Crystal, Symmetry, Case, Functional, Electronic density of states near the Fermi level (within about 0.4 eV) [states/eV per atom]
Cu2Ag3, "R-3m, rhombohedral", "Zn incorporated on the Cu sublattice (ZnCu) (next to 3 Ag and 9 Cu), on 1 of 16 sublattice sites", r²SCAN, 0.285